Q: What does a mean-field microkinetic model on optB88-vdW//rev-vdW-DF2 (worse than guessing on published processes) give for thermal ALD of Ni on Ni(111) from Ni(tmeda)Cl2, then HCOOH (doses: 10 Pa for 2 s then 100 Pa for 10 s, with 5 s purges, tmeda: tetramethylethylenediamine) (remark: this model missed its lab check; the model has no sink for the precursor's carbon, so any that stays limits growth; self-limited growth)?
A: The net Ni growth per cycle (300 °C) is 1.3 atoms/nm² and the net Ni growth per cycle (400 °C) is 1.2 atoms/nm².